- Rh2Al3 (I4/mmm): HSE06 average volume per atom 13.6 Å3/atom